[PBEsol at r2SCAN's lattice] 4H-SiC (P63mc), magnesium substituting for silicon (Mg_Si), 4H phase, -2 charge state, C_3v configuration: mean distance from Mg to 4 C neighbours (for the defect's Mg) = 2.082 Å